DFT results

Calculations on B substituting for Si (site 2 of 4) in SiO2 (space group P1) (1 in 8) with LDA yield a net spin moment of the cell of 1 μB and a largest spin moment on one atom of 0.246 μB.
With HSE06, we obtain for P substituting for S (next to 3 Mo) in WMoS4 (space group P-6m2) (25% P) (remark: doubtful) a net spin moment of the cell of 0.035 μB and a largest spin moment on one atom of 0.029 μB.